With r2SCAN+rVV10, we obtain for Ca-doped polar orthorhombic HfO2 (Pca2₁) with Ca on 6.25% of cation sites and charge-compensating vacancies on 3.12% of O sites (in-plane lattice fixed to the polar phase's (001) plane at +2% biaxial strain, most stable orientation of this phase, one Hf30Ca2O62 special quasirandom structure) an average AIM (Bader) charge of Ca of 1.59 e, an average AIM (Bader) charge of Hf of 2.72 e and an average AIM (Bader) charge of O of -1.37 e.